DFT results

* Ta3N (R-3c), (10-14) slab: r2SCAN work function 3.59 eV
* Ti2Ru4BeSi (I4_1/amd), (101) slab: r2SCAN work function 4.06 eV
* MgTa3N4 (P63/mmc), (0001) surface: r2SCAN work function 3.49 eV
* Ti2Nb (P6/mmm), (11-22) slab: r2SCAN work function 3.88 eV